{"formula": "C10H5IO3", "sg": "P-1", "xc": "r²SCAN+rVV10", "calculated minimum vertical gap between the valence and conduction bands [eV]": 2.38, "calculated band gap with SOC [eV]": 2.30}
{"formula": "Bi2In", "sg": "P2_1/m", "xc": "r²SCAN+rVV10", "centroid of the occupied Bi 6p PDOS (E_F = 0) [eV]": -2.58}
{"formula": "Zn4Au2La", "sg": "Cmmm", "xc": "r2SCAN", "L* value": 83, "a*": -2, "CIELAB yellow-blue coordinate b*": 0.00, "C*_ab": 2}
{"formula": "V2EuO2F8", "sg": "P-1", "xc": "r²SCAN+rVV10", "volume magnetization μ_0M [T]": 0.50, "Fermi-level spin polarization [%]": 100}
{"formula": "C16H11NOS", "sg": "Cc", "xc": "HSE06", "calculated energy band gap [eV]": 3.15}
{"formula": "CdLaCsTe3", "sg": "Cmcm", "xc": "HSE06", "calculated minimum vertical gap between the valence and conduction bands [eV]": 2.45, "calculated band gap with SOC [eV]": 2.15, "calculated direct band gap with SOC [eV]": 2.19}
{"formula": "Pt7Rh5", "sg": "C2/m", "xc": "r2SCAN", "worst-axis ρ_0λ [×10⁻¹⁶ Ω m²]": 5.98, "current spin polarisation P [%]": 3}
{"formula": "Ru5NiY6", "sg": "Immm", "case": "99Ru Mössbauer resonance", "xc": "r2SCAN", "mean IS (vs. metallic Ru) [mm/s]": -0.17}
{"formula": "LaNiZnAl", "sg": "R3m", "xc": "r2SCAN", "real permittivity ε′ at 633 nm": -5.3, "imaginary part of the dielectric function at 633 nm": 15}
{"formula": "Ga2InBa6", "sg": "Immm", "xc": "r2SCAN", "formation energy per atom [eV per atom]": -0.34}
{"formula": "Ti4Rh3Pt2", "sg": "C2/m", "xc": "r2SCAN", "average partial charge on titanium by Bader partitioning [e]": 1.48, "average partial charge on rhodium by Bader partitioning [e]": -1.02, "average partial charge on platinum by Bader partitioning [e]": -1.44}
{"formula": "sanguite (potassium trichlorocuprate(II))", "xc": "r²SCAN+rVV10", "elastic stiffness C11 [GPa]": 27.6, "elastic stiffness C12 [GPa]": 10.3, "elastic stiffness C13 [GPa]": 12.4, "elastic stiffness C22 [GPa]": 38.3, "elastic stiffness C23 [GPa]": 15.7, "elastic stiffness C33 [GPa]": 64.2}